First-principles data

According to LDA, LaAlTe2 (space group Pm) (-2.4% uniaxial strain along [001]) has an average volume per atom of 27.7 Å³/atom.

According to GLLB-SC, cubic ScAuGe (scandium gold germanide) (space group F-43m, no. 216) ([111] axis strained uniaxially by +1.6%) has a calculated electronic band gap of 0.17 eV.

At the HSE06 level, Sn9Si (space group I-4) shows an E_form of 0.04 eV atom⁻¹.

At the PET-OMat-S (machine-learned potential) level, orthorhombic Pd2LiCd5 intermetallic (space group Cmmm, no. 65) shows a compression modulus of 74 GPa.